| Compound | Space group | System | Method | Shear modulus [GPa] | Young's modulus [GPa] |
|---|---|---|---|---|---|
| LaNi2B2 | I4/mmm | treated as non-magnetic | DFT-r2SCAN | 48 | 128 |
| NiZrS2 | P3m1 | - | DFT-r2SCAN | 59 | 153 |
| Mn2CuBe6 | P-3m1 | - | DFT-r2SCAN | 136 | 294 |
| VCrReMn | P4/nmm | treated as non-magnetic | DFT-r2SCAN | 137 | 354 |
| VReB2 | P21/c | - | DFT-PBE | 202 | 500 |
| NiBe7C2 | I4/mmm | - | DFT-r2SCAN | 161 | 375 |
| MnCuGe | F-43m | - | DFT-r2SCAN | 34.4 | 92.1 |
| CaLu3N3 | Pm-3m | treated as non-magnetic | DFT-r2SCAN | 108 | 255 |
| Ba3Sn2O5(OH)4 | C2/m | - | r2SCAN+rVV10 | 60 | 151 |
| Zr4CoNi | I422 | - | DFT-r2SCAN | 23.9 | 67 |
| rubidium beryllium phosphate (RbBePO4) | P6_3 | - | r2SCAN+rVV10 | 53 | 133 |
| Pt2CrO6 | P2_1/c | - | r2SCAN+U | 101 | 262 |